According to r²SCAN-L, neutral v_Mn in Ba2IrMnO6 in Fm-3m (calculated in a cell of 40 atoms) has a maximum local spin moment of 3.242 μ_B.

At the r2SCAN level, neutral v_H in RbHS in P21/m (calculated in a cell of 36 atoms) (remark: doubtful: differences from other cells or methods may come from unequal k-meshes, smearings or other settings) shows a maximum local spin moment of 0.506 μ_B.

According to r²SCAN+rVV10, the (101) surface of Cu2CoBr4 in I-42m (4.9 Å film) has a maximum local spin moment of 2.475 μ_B.

According to r²SCAN+rVV10, CsFeGaF6 in P312 has a maximum local spin moment of 3.615 μ_B.

At the r²SCAN+rVV10 level, KFeMo2O8 in P-3m1 shows a maximum local spin moment of 4.068 μ_B.

At the HSEsol level, the (010) surface of BaVS3 in Cmc21 (17.1 Å film) shows a maximum local spin moment of 1.079 μ_B.

According to rMS-RPBEl, Ca2V3O8 in C2/m has a maximum local spin moment of 1.015 μ_B.

According to PBEsol, a La2FeSnO6(11-20) slab in R-3 (11.6-Å-thick slab) (remark: not the ground state) has a maximum local spin moment of 3.663 μ_B.